Compound; Space group; System; Method; net spin moment [μB/atom]
MnAlSi(001) surface; P4/nmm, #129; 11.4 Å film; HSE06; 1.14